[r²SCAN+rVV10+SOC] AlZnZr2(010) slab in Amm2, slab thickness = 5.0 Å (remark: doubtful: it includes the strain energy of another functional's geometry): surface energy per unit area = 1.97 J/m²
[DFT-LDA] Ag2GeMgS4(100) slab in I-4, slab thickness = 14.1 Å (remark: doubtful: it includes the strain energy of another functional's geometry): surface energy per unit area = 0.69 J/m²
[GGA-PBEsol] Ag2CdS4Si(100) slab in I-42m, slab thickness = 13.8 Å: surface energy per unit area = 0.69 J/m²
[GGA-PBEsol] Ca3Ge2In3Ni(10-10) slab in P-62m, slab thickness = 12.6 Å: surface energy per unit area = 0.98 J/m²
[HSE] Ta3Mo in C2/m, (100) surface, 4.6 Å film (remark: doubtful: it includes the strain energy of another functional's geometry): surface energy per unit area = 2.86 J/m²
[HSEsol] Au3In3Sb(10-11) slab in R-3, slab thickness = 13.2 Å (remark: doubtful: it includes the strain energy of another functional's geometry): surface energy per unit area = 0.58 J/m²
[MACE-MPA-0 (machine-learned potential)] Cu4Ni4Pd(100) slab in I4/mmm, slab thickness = 7.6 Å: surface energy per unit area = 1.80 J/m²
[vdW-DF2] GaInNi4Zr2(10-10) slab in P-3m1, slab thickness = 3.6 Å (remark: doubtful: it includes the strain energy of another functional's geometry): surface energy per unit area = 1.68 J/m²
[MS1] tetragonal C2Ce(110) slab in I4/mmm, slab thickness = 13.1 Å (remark: doubtful: it includes the strain energy of another functional's geometry): surface energy per unit area = 0.72 J/m²
[GGA-PBEsol] TiW2Mn in P4/nmm, (100) surface, 8.6 Å film: surface energy per unit area = 3.13 J/m²
[r²SCAN+SOC] Al2InP2Sb(11-20) slab in P3m1, slab thickness = 8.1 Å: surface energy per unit area = 0.50 J/m²
[r²SCAN] Ca3Pt4Si2(010) slab in C2/m, slab thickness = 6.4 Å: surface energy per unit area = 1.16 J/m²
[rigid-ion Morse (force field)] α-cristobalite O2Si(101) slab, slab thickness = 4.1 Å: surface energy per unit area = 1.27 J/m² [measured: O2Si (amorphous): mean surface energy 0.259 J/m² (296 K, surface in air, HF solution calorimetry)]
[MEAM (force field)] Fe3Ni2(100) slab in Pmna, slab thickness = 6.0 Å: surface energy per unit area = 2.07 J/m²
[PBEsol+D3] AuGa(100) slab in Pnma, slab thickness = 6.1 Å (remark: doubtful: it includes the strain energy of another functional's geometry): surface energy per unit area = 1.45 J/m²
[MACE-MPA-0 (machine-learned potential)] TiIrCoAl in P4mm, (110) surface, 4.3 Å film: surface energy per unit area = 1.79 J/m²
[r²SCAN+SOC] CuRh5(101) slab in P4/mmm, slab thickness = 7.8 Å (remark: doubtful: it includes the strain energy of another functional's geometry): surface energy per unit area = 2.43 J/m²
[PET-OMat-S (machine-learned potential)] ScSe2Y(11-20) slab in R3m, slab thickness = 5.7 Å: surface energy per unit area = 0.84 J/m²
[DFT-LDA] Ni4Si in I4/m, (110) surface, 15.3 Å film (remark: doubtful: it includes the strain energy of another functional's geometry): surface energy per unit area = 2.92 J/m²
[r²SCAN+SOC] NTa(110) slab in I41md, slab thickness = 13.3 Å (remark: doubtful: it includes the strain energy of another functional's geometry): surface energy per unit area = 3.18 J/m²
[HSE] AsScY(101) slab in P4/nmm, slab thickness = 3.6 Å (remark: doubtful: it includes the strain energy of another functional's geometry): surface energy per unit area = 1.14 J/m²
[GAM] Ni3Sn2Sb2 in Cm, (010) surface, 10.1 Å film (remark: doubtful: it includes the strain energy of another functional's geometry): surface energy per unit area = 0.73 J/m²
[HSE] InTi5(010) slab in Amm2, slab thickness = 7.3 Å (remark: doubtful: it includes the strain energy of another functional's geometry): surface energy per unit area = 1.87 J/m²
[HISS] BeMgSe2(010) slab in Cm, slab thickness = 7.7 Å (remark: doubtful: it includes the strain energy of another functional's geometry): surface energy per unit area = 0.43 J/m²
[HSE] CN2NbTi2(110) slab in I4/mmm, slab thickness = 8.6 Å (remark: doubtful: it includes the strain energy of another functional's geometry): surface energy per unit area = 1.43 J/m²
[r²SCAN] ordered Ba0.5Ca0.5F(10-10) slab in R-3m, slab thickness = 5.0 Å: surface energy per unit area = 0.55 J/m²
[PET-OMat-S (machine-learned potential)] CoCu2Ni3(100) slab in Pmn21, slab thickness = 7.4 Å: surface energy per unit area = 2.17 J/m²
[MS2] BaLiP(11-20) slab in P63/mmc, slab thickness = 11.2 Å (remark: doubtful: it includes the strain energy of another functional's geometry): surface energy per unit area = 0.81 J/m²
[PET-OMat-S (machine-learned potential)] W8Mo in I4/mmm, (110) surface, 13.4 Å film: surface energy per unit area = 3.17 J/m²
[HISS] Bi2CuTi4(100) slab in I4/mcm, slab thickness = 10.5 Å (remark: doubtful: it includes the strain energy of another functional's geometry): surface energy per unit area = 1.31 J/m²
[GGA-PBEsol] Au3Sn2Bi in P21/m, (010) surface, 4.2 Å film: surface energy per unit area = 0.52 J/m²
[rev-vdW-DF2] CuRh4(110) slab in I4/m, slab thickness = 8.4 Å (remark: doubtful: it includes the strain energy of another functional's geometry): surface energy per unit area = 2.83 J/m²